hexagonal Ba5Al4SnO13 (space group P63/mmc)
functional: r²SCAN
net magnetization: 0.00 μB/atom

LiBaPt (space group P4/nmm)
functional: r2SCAN+rVV10
net magnetization: 0.00 μB/atom

Y2MoTe3O12 (space group Pnma)
functional: r2SCAN+D4
net magnetization: 0.00 μB/atom

monoclinic K3GdO3 (space group C2/m)
functional: r²SCAN
net magnetization: 0.00 μB/atom

LaPt3B (space group P4mm)
functional: r²SCAN
net magnetization: 0.00 μB/atom

monoclinic KPt2P2 (space group C2/m)
functional: r²SCAN
net magnetization: 0.00 μB/atom

rhombohedral Lu2CBr2 (space group R-3m)
functional: r2SCAN+rVV10
net magnetization: 0.00 μB/atom

cubic LaPt4In (space group F-43m)
functional: GGA-PBE
net magnetization: 0.00 μB/atom

orthorhombic RbLiO (space group Cmce)
functional: optB86b-vdW
net magnetization: 0.00 μB/atom

demicheleite-(Cl) (BiSCl) (space group Pnma)
functional: r2SCAN+rVV10
net magnetization: 0.00 μB/atom

CaAl2S4 (space group Fd-3m)
functional: r2SCAN+rVV10
net magnetization: 0.00 μB/atom

rhombohedral B2AsP (space group R3m)
functional: r2SCAN+rVV10
net magnetization: 0.00 μB/atom

Tl4SiO4 (space group I-4)
functional: r²SCAN
net magnetization: 0.00 μB/atom

orthorhombic HfSi3 (space group Cmmm)
functional: r²SCAN
net magnetization: 0.00 μB/atom

TaTeF2 (space group Immm)
functional: HSE06+D3
net magnetization: 0.00 μB/atom

monoclinic CsBa3Si4 (space group P21/m)
functional: GGA-PBE
net magnetization: 0.00 μB/atom

tetragonal Ba2OTe (space group P4/nmm)
functional: r²SCAN
net magnetization: 0.00 μB/atom

tetragonal BaSr3ZnF10 (space group I4mm)
functional: r²SCAN
net magnetization: 0.00 μB/atom

cubic ZrP
functional: r²SCAN
net magnetization: 0.00 μB/atom

Rb3BN2 (space group I4/mmm)
functional: r2SCAN+rVV10
net magnetization: 0.00 μB/atom

RuIrSi (space group Pnma)
functional: r²SCAN
net magnetization: 0.00 μB/atom

tetragonal Ti2Rh (space group I4/mmm)
functional: r²SCAN
net magnetization: 0.00 μB/atom

monoclinic Cs4Li3F7 (space group C2/c)
functional: r²SCAN
net magnetization: 0.00 μB/atom

triclinic InTiSBr5 (space group P-1)
functional: r2SCAN+rVV10
net magnetization: 0.00 μB/atom